[HSE06] CuAl2-type In₂Ag (remark: doubtful): average DOS within approximately ±0.4 eV of the Fermi level = 0.315 states/eV per atom
[HSE06] Ti5AlSb2 (C2/c): average DOS within approximately ±0.4 eV of the Fermi level = 0.552 states/eV per atom